Computed values

initially bare diamond(100), with symmetric dimers (2×1), after adsorbing 7.9 F per nm², removal of one surface atom as CF(g), 1.01 nm² cell
functional: r2SCAN+rVV10
remark: not checked against measurements; an upper bound; its electronic state is in doubt; r2SCAN+rVV10's magnetism here may be an artefact
removal energy (at the easiest site found, with any ligands taken from the surface): 8.33 eV

W(110) (clean surface), C atom (bonded to 3 H and C) of intact adsorbed EtCOOH, surface coverage 0.88 nm⁻²
functional: RPBE ΔSCF on r2SCAN+rVV10 geometries
remark: not checked against measurements
core-level C 1s binding-energy shift (relative to C bonded to 3 H and C in gaseous EtCOOH, after adding the adsorbate-free surface's work function): -1.57 eV

baddeleyite-type hafnium oxide, hafnium interstitial, charge +3, spin 1/2, about C1 symmetry, nucleus: O with 4 Hf at 2.03 to 2.29 Å, 4.29 Å from the atom with the most spin
functional: PBEsol on HSE06 geometries
isotropic ¹⁷O hyperfine coupling a: -0.06 MHz
axial ¹⁷O hyperfine coupling b (A∥ = a + 2b): -3.38 MHz
quadrupole coupling eQVzz/h of ¹⁷O: 1.22 MHz
net spin on the atom (in its Voronoi cell): 0.027 electrons

Sn_Al in RuAl(100) (Al termination, depth 2.8 Å)
functional: r2SCAN+rVV10 on rescaled rev-vdW-DF2 geometries
remark: the same calculation in rev-vdW-DF2 missed its lab check on pure metals
substitution energy (Sn taken from solid α-Sn, Al returned to solid Al): 1.42 eV
segregation energy (from the like site 5.8 Å deep, negative if this site is favored): 0.09 eV

the gas-phase reaction Cu(NMe2) → Cu + NMe2
functional: ωB97M-V//PBE0-D3(BJ) in PySCF
remark: not checked against measurements
bond dissociation enthalpy at 298 K: 175.3 kJ/mol

zinc-blende GaAs (F-43m), Mn on Ga's site, charge -1, 5 unpaired electrons, no free-carrier scattering, 1e20 defects/cm³
functional: HSE06 (partly with r2SCAN force constants) + T-matrix and Boltzmann transport
remark: the same calculation in r2SCAN missed its lab check on dopants that give free carriers; leaves out scattering by the defect's spin or reorientation
mean phonon-defect scattering rate from the mass change alone (0.5 THz): 0.00047 ns⁻¹
mean phonon-defect scattering rate from the mass change alone (1 THz): 0.0089 ns⁻¹
mean phonon-defect scattering rate from the mass change alone (1.5 THz): 0.065 ns⁻¹
mean phonon-defect scattering rate from the mass change alone (2 THz): 0.48 ns⁻¹
mean phonon-defect scattering rate from the mass change alone (3 THz): 2.4 ns⁻¹
mean phonon-defect scattering rate from the mass change alone (4 THz): 0.36 ns⁻¹

solid Ru(C5Me5)(C6H5BN) (C6H5BN has SMILES N#CB1C=CC=C[CH-]1), P21/c molecular crystal with 4 formula units in the primitive unit cell
functional: rev-vdW-DF2
density: 1.553 g/cm³
lattice constant along the unique axis: 11.529 Å

amorphous In-Ga-Zn-O (In:Ga:Zn = 1:2:1), O vacancy (charge +1; the missing O was bonded to 3 Ga; nearest metals Ga at 1.7 Å, Ga at 1.9 Å, Ga at 2.6 Å, Ga at 3.4 Å and Zn at 3.4 Å)
functional: HSE06 on r2SCAN geometries
remark: not checked against measurements; a learned potential made the glass; this form is never the stable one in HSE06
standard deviation of the whole ESR pattern from In, Ga and H hyperfine splittings: 62.5 mT
standard deviation of the whole ESR pattern from In, Ga and H hyperfine splittings (without the nucleus that adds most): 40.1 mT
participation ratio of the spin (as a share of a cell of about 170 atoms): 0.042

surface decomposition of CH3CH* to CH3C* + H* on the Si termination of TiSi2(111) in the C54 phase
functional: optB88-vdW//rev-vdW-DF2
remark: not checked against measurements
reaction energy (each species adsorbed separately): 0.14 eV

reduced-density amorphous InGaZnO4 (ρ = 5.53 g cm⁻³), Ga atom (bonded to 4 O; 3.00 Å from the defect) at an O vacancy holding one H (charge -1; as H on metal; the missing O was bonded to 2 In and 1 Zn; nearest metals Zn at 1.7 Å, In at 1.7 Å, In at 2.3 Å, Zn at 3.2 Å and In at 3.3 Å)
functional: LAK on r2SCAN geometries
remark: such values missed their lab check; a learned potential made the glass; metals trap two of the electrons, and in HSE06 such forms are almost never as stable as charge +1
quadrupole coupling C_Q of ⁷¹Ga: 21.0 MHz

the aqueous cleavage of the Ta-O bond of TaO(OH)2-OTaO(OH)2 (a cluster model of Ta2O5) by H2SO4, 3 further explicit waters, etchant at 1 mol/L, its parts already together, a path on which the metal first binds the new group
functional: PBE0-D3(BJ)/SMD//B3LYP-D4
remark: this method missed its lab check; the metal has fewer neighbors than in many solids, so may react far more easily than its film; the metal may hold too few waters; ωB97M-V's barriers on metals are below measured ones; forms with a further bridge, which can be much lower, were left out
Gibbs energy barrier at 25 °C (largest rise from the reactants or any minimum reached first): 54.2 kJ/mol
log10 of the Eyring rate per bond in s⁻¹ (25 °C, 1 mol/L of preassociated etchant): 3.3

nitrided SiO2/Si(001), O atom (bonded to 2 Si at 1.63 to 1.65 Å with an angle of 122°; 5.6 Å into the amorphous SiO2 from the interface) in a stack
functional: r2SCAN ΔSCF on HSE06 geometries
remark: atoms' shifts narrowly missed their lab check; one small model of the interface
core-level O 1s binding-energy shift (relative to the mean line inside the amorphous SiO2): -0.05 eV